{"formula": "ReNaKRbO4", "sg": "I-4, no. 82", "xc": "DFT-PBEsol", "remark": "doubtful: the cell and its end members may not have kept one structure", "energy of mixing from RbK2ReO4 and RbNa2ReO4 in the I-4 structure [meV/atom]": -11.76}